At the r²SCAN level, CaZnSbF [P4/nmm, #129] shows an electron effective mass in the ab plane of 0.13 m0 and a m<sub>e</sub>* along c of 4.6 m0. According to r²SCAN, Lu3Pt [Pnma] has an electronic DOS at the Fermi energy of 0.95 per eV per atom. According to r²SCAN, Hf<sub>2</sub>CSb [R-3m, #166] has an electronic DOS at the Fermi energy of 0.45 per eV per atom. According to r²SCAN+rVV10, Y<sub>4</sub>AsTe<sub>3</sub> [Cmmm, #65] has a volume of 27.9 Å^3/atom.